DFT results

Crystal; Space group; System; Functional; Result
HoPtAl(100) surface; Pnma; terminated by Ho over Al; r2SCAN; outer atoms move out from slab middle (Ho) -0.21 Å
CaAuP(10-10) surface; P63/mmc; terminated by a half-occupied layer of Ca over AuP; r2SCAN; outer atoms move out from slab middle (Ca) -0.44 Å
NbMnP; Pnma; (001) surface, ending in Nb over P; r2SCAN; outer atoms move out from slab middle (Nb) -0.16 Å
Sc3GaO6(21-34) surface; R-3; terminated by Sc2O3 over Sc2Ga2O6; r2SCAN; outer atoms move out from slab middle (O) -0.06 Å
V3Co20B6(111) surface; Fm-3m; terminated by 3 Co over 3 Co and 3 B; r2SCAN; outer atoms move out from slab middle (Co) -0.07 Å
Ba2YGaTe5(100) surface; Cmc21; terminated by a half-occupied layer of Ba2YGaTe5 over Ba2YGaTe5; r2SCAN+rVV10; "outer atoms move out from slab middle (Ba) -0.11 Å; outer atoms move out from slab middle (Y) -0.52 Å; outer atoms move out from slab middle (Ga) -0.53 Å"
Cs2CeCl6(01-11) surface; P-3m1; terminated by 2 Cl over Cl; r2SCAN+rVV10; outer atoms move out from slab middle (Cl) -0.02 Å
chalcopyrite BeGeP2(101) surface; -; terminated by a half-occupied layer of P over Be; r2SCAN; outer atoms move out from slab middle (P) -0.18 Å
Ca3Tl; Fm-3m; (100) surface, ending in half a plane of Ca over CaTl; r2SCAN; outer atoms move out from slab middle (Ca) -0.41 Å
Aurivillius-phase SrBi2Ta2O9; Cmc21; (110) surface, ending in O over BiO and TaO; r2SCAN; outer atoms move out from slab middle (O) -0.32 Å
YNi2B2C; I4/mmm; (101) surface, ending in half a plane of Y over Ni; r2SCAN; outer atoms move out from slab middle (Y) -0.21 Å
Sr2Cu2CoO2S2(103) surface; I4/mmm; terminated by a half-occupied layer of OS2 over Cu; r2SCAN; "outer atoms move out from slab middle (S) -0.20 Å; outer atoms move out from slab middle (O) -0.24 Å"
ScNiSi3; Cmmm; (131) surface, ending in NiSi3 over 2 Sc; r2SCAN; outer atoms move out from slab middle (Ni) -0.22 Å
Ba5SrAu5(010) surface; C2/m; terminated by Ba5SrAu5 over Ba5SrAu5; r2SCAN; "outer atoms move out from slab middle (Au) -0.03 Å; outer atoms move out from slab middle (Sr) -0.27 Å"
CrB-type ZrPd(001) surface; -; terminated by ZrPd over ZrPd; r2SCAN; "outer atoms move out from slab middle (Zr) -0.12 Å; outer atoms move out from slab middle (Pd) -0.07 Å"
Ba5Mg2(110) surface; Ibam; terminated by a half-occupied layer of Ba over Mg; r2SCAN; outer atoms move out from slab middle (Ba) -0.07 Å
K2PtBr4; P4/mmm; (100) surface, ending in half a plane of K over 2 Br; r2SCAN+rVV10; outer atoms move out from slab middle (K) -0.63 Å
Cd2OS; I-42d; (110) surface, ending in Cd over OS; r2SCAN; outer atoms move out from slab middle (Cd) -0.42 Å
Pr2O2Se(01-11) surface; P-3m1; terminated by O over Pr; r2SCAN; outer atoms move out from slab middle (O) -0.23 Å
Ba2Bi3(101) surface; Immm; terminated by a half-occupied layer of Bi over Ba; r2SCAN+rVV10; outer atoms move out from slab middle (Bi) -0.22 Å
CdZn2O3; Cc; (010) surface, ending in CdZnO over O; r2SCAN; "outer atoms move out from slab middle (Cd) -0.11 Å; outer atoms move out from slab middle (Zn) -0.32 Å; outer atoms move out from slab middle (O) -0.02 Å"
pyrite-type GeN2(100) surface; -; terminated by N over Ge; r2SCAN; outer atoms move out from slab middle (N) 0.05 Å
bcc Cr(211) surface; -; terminated by Cr over Cr; r2SCAN; outer atoms move out from slab middle (Cr) 0.02 Å
LaAgTeS(0001) surface; R-3m; terminated by Ag over Te; r2SCAN+rVV10; outer atoms move out from slab middle (Ag) -0.71 Å